Calculated properties

scalar-relativistic r²SCAN gives a neutral Ar atom interacting with a neutral Ag atom in vacuum (for the lowest state found, signed by the polarity of the silver end) a dipole moment at a separation of 0.25 Å of 0.81 D, a dipole moment at a separation of 0.3 Å of -0.37 D, a dipole moment at a separation of 0.35 Å of -1.95 D, a dipole moment at a separation of 0.4 Å of -3.70 D, a dipole moment at a separation of 0.45 Å of -3.80 D and a dipole moment at a separation of 0.5 Å of -3.10 D.